Simulation summary

Within r2SCAN, CsSr2O6I [R3] (remark: doubtful: two programs disagree under PBEsol) is found to have a mean nearest-neighbor separation of 2.094 Å.
Within r2SCAN, the (001) surface of PtPd8Sn2 [Immm] (11.8 Å film) is found to have a mean nearest-neighbor separation of 2.681 Å, a film thickness t from the outermost nuclear positions of 10.23 Å and a smallest interatomic separation of 2.632 Å.
Within r2SCAN, the (100) surface of silver nickelate [C2/m] (10.4 Å film) is found to have a mean nearest-neighbor separation of 1.911 Å, a film thickness t from the outermost nuclear positions of 9.202 Å and a smallest interatomic separation of 1.836 Å.
Within PBEsol, the (110) surface of copper antimony disulfide [C2/c] (4.9 Å film) is found to have a mean nearest-neighbor separation of 2.274 Å, a film thickness t from the outermost nuclear positions of 3.238 Å and a smallest interatomic separation of 2.196 Å.
Within PBEsol, a (11-20) film of Mg2YAs2 (about 11 Å thick (on the ordered crystal's own axes), with Al for the outermost Mg) is found to have a mean nearest-neighbor separation of 2.678 Å, a z_max − z_min of the atomic positions of 9.239 Å and a nearest-neighbour distance from a substitution site to the rest of the slab of 2.703 Å.
Within HSE06, the (11-20) surface of InSnI3 [R-3] (8.0 Å film) is found to have a mean nearest-neighbor separation of 3.017 Å, a film thickness t from the outermost nuclear positions of 6.867 Å and a smallest interatomic separation of 2.917 Å.
Within PBEsol, the (10-10) surface of Fe3As [P63/mmc] (8.7 Å film) is found to have a mean nearest-neighbor separation of 2.430 Å, a film thickness t from the outermost nuclear positions of 7.436 Å and a smallest interatomic separation of 2.373 Å.
Within r2SCAN, the (11-20) surface of BaPd2Ge [R-3m] (4.4 Å film) is found to have a mean nearest-neighbor separation of 2.655 Å, a film thickness t from the outermost nuclear positions of 2.372 Å and a smallest interatomic separation of 2.436 Å.
Within r2SCAN, the (11-20) surface of Y3C [R-3m] (3.5 Å film) is found to have a mean nearest-neighbor separation of 2.576 Å, a film thickness t from the outermost nuclear positions of 1.835 Å and a smallest interatomic separation of 2.268 Å.
Within r2SCAN, the (10-10) surface of MgNi2In [P6_3/mmc] (7.4 Å film) is found to have a mean nearest-neighbor separation of 2.445 Å, a film thickness t from the outermost nuclear positions of 6.087 Å and a smallest interatomic separation of 2.324 Å.
The (110) surface of TiMnRuAl [F-43m] (4.2 Å film) was studied in PBEsol (remark: doubtful), where its mean nearest-neighbor separation equals 2.453 Å, its film thickness t from the outermost nuclear positions equals 2.510 Å and its smallest interatomic separation equals 2.413 Å.
Within r2SCAN, the (100) surface of Mg7InSn2 [I4/mmm] (7.2 Å film) is found to have a mean nearest-neighbor separation of 2.958 Å, a film thickness t from the outermost nuclear positions of 5.205 Å and a smallest interatomic separation of 2.878 Å.
The (010) surface of SrGaSb [Pnma] (9.7 Å film) was studied in r2SCAN, where its mean nearest-neighbor separation equals 2.898 Å, its film thickness t from the outermost nuclear positions equals 7.505 Å and its smallest interatomic separation equals 2.697 Å.
The (010) surface of Y3RhPd2In2Sn [Amm2] (6.6 Å film) was studied in r2SCAN, where its mean nearest-neighbor separation equals 2.759 Å, its film thickness t from the outermost nuclear positions equals 4.893 Å and its smallest interatomic separation equals 2.647 Å.
A (111) film of PrSn3 (about 8 Å thick, with Pb for the outermost Sn) was studied in PBEsol, where its mean nearest-neighbor separation equals 3.231 Å, its z_max − z_min of the atomic positions equals 5.763 Å and its nearest-neighbour distance from a substitution site to the rest of the slab equals 3.305 Å.
Within r²SCAN+rVV10, a sheet of germanium diiodide [R-3m] (1 layer) is found to have a mean nearest-neighbor separation of 3.002 Å, a z_max − z_min of the atomic positions of 3.499 Å and a cell length a of 4.225 Å.
The (10-10) surface of Nb2Ni3Si [P6_3/mmc] (4.2 Å film) was studied in r2SCAN, where its mean nearest-neighbor separation equals 2.393 Å, its film thickness t from the outermost nuclear positions equals 2.643 Å and its smallest interatomic separation equals 2.323 Å.
Within r2SCAN, the (101) surface of Ag4Cu3 [I4/mmm] (8.4 Å film) is found to have a mean nearest-neighbor separation of 2.598 Å, a film thickness t from the outermost nuclear positions of 7.404 Å and a smallest interatomic separation of 2.426 Å.
The (001) surface of AgAsS [Pnma] (14.8 Å film) was studied in r2SCAN, where its mean nearest-neighbor separation equals 2.290 Å, its film thickness t from the outermost nuclear positions equals 13.91 Å and its smallest interatomic separation equals 2.127 Å.
A sheet of BSe [Fmm2] (4 layers) was studied in HSE06+D3, where its mean nearest-neighbor separation equals 1.893 Å, its z_max − z_min of the atomic positions equals 25.78 Å and its average interlayer spacing equals 7.406 Å.
Within r2SCAN, the (11-20) surface of BaSr2Cu [R-3m] (4.3 Å film) is found to have a mean nearest-neighbor separation of 3.364 Å, a film thickness t from the outermost nuclear positions of 2.630 Å and a smallest interatomic separation of 2.990 Å.
Within HSE06, the (110) surface of ZrO2 [Pca21] (7.3 Å film) is found to have a mean nearest-neighbor separation of 2.019 Å, a film thickness t from the outermost nuclear positions of 5.780 Å and a smallest interatomic separation of 1.939 Å.
Within r2SCAN, the (100) surface of Ba2O [P4/nmm] (10.1 Å film) is found to have a mean nearest-neighbor separation of 2.453 Å, a film thickness t from the outermost nuclear positions of 7.914 Å and a smallest interatomic separation of 2.386 Å.
The (010) surface of Ag2SnSe3 [Fdd2] (19.2 Å film) was studied in PBEsol, where its mean nearest-neighbor separation equals 2.552 Å, its film thickness t from the outermost nuclear positions equals 17.54 Å and its smallest interatomic separation equals 2.512 Å.